DFT results

Calculations on the (100) surface of güggenite (Cu2MgO3) (Cu2MgO3 termination above Cu2MgO3, from the bulk band edges) with DFT-HSE06 yield an E_vac − E_CBM of 2.06 eV.
Calculations on Nd on Ca's site in beta-Ca2SiO4 (space group P21/c) (site 4e at 0.02 0.0 0.3) with r²SCAN with HSE06 band edges yield a number of unpaired electrons outside 4f shells in charge state +1 of 0.00, a number of unpaired electrons outside 4f shells in charge state 0 of 1 and a number of unpaired electrons outside 4f shells in charge state -1 of 0.00.
With r²SCAN+rVV10, we obtain for the (100) surface of ZrP2S7 (space group Fddd) (ending in S over S and S) an offset of occupied surface levels above the VB edge of 0.30 eV and a mean in-plane tensile surface stress of 0.1 N/m.
Calculations on an actinium-on-cesium antisite (AcCs) in Cs2Ac2ZrSe6 (space group C2/m) (under the most favorable growth conditions for the defect) with r²SCAN+rVV10 with HSE06 band edges (remark: further charges may be stable) yield an energy of formation for net charge +2 with the electron chemical potential at the VBM of -2.15 eV and an energy of formation for net charge +1 with the electron chemical potential at the VBM of -0.06 eV.
With r²SCAN+rVV10 with HSE06 band edges, we obtain for a cadmium-on-selenium antisite (CdSe) in ordered Mg0.4Cd0.6Se (space group I-4m2) (2c lattice site at (0, 0.5, 0.25) in reduced coordinates) a (+1/+2) double donor level above the valence band of 1.43 eV, a (+1/+2) double donor level below the conduction band of 0.83 eV, a (0/+1) donor level above the valence band of 1.54 eV and a (0/+1) donor level below the conduction band of 0.72 eV.
Calculations on interstitial H in PtIn6Ge2O9 (space group Fm-3m) with r²SCAN with HSE06 band edges yield a (-1/+1) transition level above the valence band of 2.22 eV and a (-1/+1) transition level below the conduction band of 0.33 eV.
With DFT-r2SCAN, we obtain for a self-trapped electron in Li4P2S6 (space group P-3m1) a self-trapping energy of 0.68 eV, an Ec − Et of 1.94 eV, a lattice distortion energy of 1.26 eV and a hopping barrier of 0.41 eV.
Calculations on PrCuAl3(101) surface (space group I4mm) (half a plane of Pr termination above Al and Cu) with DFT-r2SCAN yield a work function of 3.25 eV.
With DFT-r2SCAN, we obtain for a dilute Al dopant in Ti4ON3 (space group Pm-3m) (remark: it replaces Ti; with a chemical potential of -1.0 eV for the replaced atom) a heat of solution ΔH_sol from the pure element of 0.29 eV.
Calculations on GeVO2(0001) surface (space group R-3m) (Ge termination above O and, on the other side, O termination above V) with DFT-r2SCAN yield an avg. surface energy γs of 0.42 J/m² and a half the trace of the mean surface stress tensor (tensile positive) of -1.0 N/m.
Calculations on S on Sn's site in 4H-SnS2 (space group P63mc) (in the growth that favours it most) with r²SCAN+rVV10 with HSE06 band edges (remark: further charges may be stable) yield an energy of formation for net charge +2 with the electron chemical potential at the VBM of 2.14 eV, an energy of formation for net charge +1 with the electron chemical potential at the VBM of 1.47 eV and an energy of formation for net charge 0 with the electron chemical potential at the VBM of 1.77 eV.
Calculations on Hf2GaSb3(001) surface (space group P-4m2) (Sb termination above Hf) with DFT-r2SCAN yield an out-of-plane displacement of outer antimony atoms (positive away from the slab centre) of -0.12 Å.